We ran DFT-r2SCAN on Ca3Pd7Zn2 [#166] and found that its principal EFG component Vzz at the Zn site is -7.34 ×10²¹ V/m², its asymmetry parameter of the electric field gradient at Zn is 0.00, its Zn quadrupolar coupling magnitude is 21.7 MHz and its Zn NQR frequency ν_NQR (highest line) is 6.50 MHz.
When Li2ThGeSe4 [#10] is calculated with DFT-r2SCAN, the effective mass of holes at 11° to the c-axis is 0.19 mₑ, the hole effective mass mh* at 11° from the (100) normal is 0.71 mₑ and the hole effective mass along [010] is 0.91 mₑ.
We ran DFT-r2SCAN on LaPd4Ag2 [#139] and found that its La 5d partial density of states at the Fermi level per eV per La atom is 0.56, its La 4f partial density of states at the Fermi level per eV per La atom is 0.048, its Pd 4d partial density of states at the Fermi level per eV per Pd atom is 0.24 and its Ag 4d partial density of states at the Fermi level per eV per Ag atom is 0.072.
When gallium monoarsenide (GaAs) [#136] is calculated with r²SCAN+rVV10, the splitting of the top two valence bands is 0.00 eV.